| crystal | symmetry | system | functional | remark | result |
|---|---|---|---|---|---|
| Ba₇Al₁₃ intermetallic | P3̄m1, #164 | r2SCAN structure | HSE06 + Boltzmann transport with a constant mean free path | not checked against measurements | orbital MR (B ⊥ I, Bλ = 100 T nm, three-axis average) 1.8 %; orbital MR (B ⊥ I, Bλ = 1000 T nm, three-axis average) 81 %; orbital Δρ/ρ (B ∥ I, three-axis average, Bℓ = 100 T nm) 0.47 %; orbital Δρ/ρ (B ∥ I, three-axis average, Bℓ = 1000 T nm) 6.6 % |
| clean Si(001)-2×1 with rebonded SB steps | - | reaction AsH2C(CH3)3(g) → AsHC(CH3)3* + H* (dissociative adsorption) at two neighbouring rebonded atoms at a step's foot (bare Si and bare Si), 4.73 nm² cell | RPBE//r²SCAN+rVV10 | r2SCAN+rVV10 missed its lab check on barriers; the steps were kept buckled, though a level form with spins is lower in some methods | transition state energy with respect to the isolated reactants -0.56 eV |